Computed values

1. ZnSn2Se3 (I4/mmm), on the lattice of CdSn2Se3: r2SCAN meta-GGA average nearest-neighbor distance 2.598 Å, average Zn-site bond length (6 nearest neighbors) 2.809 Å
2. tetragonal In4O3 (I4/mmm): DFT (PBEsol) density of electronic states g(E) within roughly 0.2 eV on either side of the Fermi level 0.321 states/eV per atom